Q: What does HSE06 hybrid DFT give for Cu2HgSiTe2S2 (space group C2)?
A: The calculated VBM–CBM gap is 1.08 eV.